Computed values

| Compound | Case | Method | Remark | log10 of the reaction rate per free site (s⁻¹) from the gas phase at 1 Torr and 100 °C | log10 of the reaction rate per free site (s⁻¹) from the gas phase at 1 Torr and 200 °C | log10 of the reaction rate per free site (s⁻¹) from the gas phase at 1 Torr and 300 °C | log10 of the reaction rate per free site (s⁻¹) from the gas phase at 1 Torr and 400 °C | log10(k/s⁻¹) from the adsorbed state at 100 °C | log10(k/s⁻¹) from the adsorbed state at 200 °C |
|---|---|---|---|---|---|---|---|---|---|
| α-cristobalite SiO2(101) at a hydroxyl coverage of 4.9 nm⁻² (one OH per silanol Si) | reaction O-Zr(MeCp)2(OMe)* + H2O → O-Zr(MeCp)2(OH)* + MeOH (co-reactant's ligand exchange; following O-H* + Zr(MeCp)2Me(OMe) → O-Zr(MeCp)2(OMe)* + CH4; the grafted Zr is bonded to one O of the surface), 1.63 nm² cell | transition-state theory on HSE06-D3(BJ)//r²SCAN+rVV10 with a ωB97M-V cluster correction | r2SCAN+rVV10 missed its lab check on barriers; a higher saddle may lie on the way | -3.2 | -2.2 | -1.5 | -1.0 | 2.0 | 4.1 |